| Compound | Space group | Case | Method | Result |
|---|---|---|---|---|
| Sn₂GeSe₃ | #156 | +1.6% biaxial strain parallel to (11-20), zero out-of-plane strain | DFT (PBEsol) | strain-induced change in total energy 4.082 meV/atom; average in-plane stress (σxx + σyy)/2 (tensile > 0) 1.568 GPa |
| chalcopyrite MgSiAs₂ | - | [001], [100] shear strain component = +5.4% | SCAN | strain-induced change in total energy 10.16 meV/atom; tangential stress 2.596 GPa |
| InAl2P3 | P3m1 | +1% biaxial strain in the (0001) plane, other dimensions held | GFN1-xTB (tight binding) | strain-induced change in total energy 2.276 meV/atom; average in-plane stress (σxx + σyy)/2 (tensile > 0) 1.545 GPa |
| ordered Mg₀.₅Zn₀.₅S₀.₇₅Se₀.₂₅ | #156 | ε_[11-20] = +2%, uniaxial | DFT (PBEsol) | strain-induced change in total energy 1.672 meV/atom; stress along the uniaxial loading direction (positive for tension) 1.225 GPa |